1. N at the Σ5 (001) twist grain boundary in fcc Rh, 1.38 solute atoms per nm²: r2SCAN (remark: this method missed its lab check) segregation energy from its most stable site in bulk Rh (negative if bound) (most stable site) -1.03 eV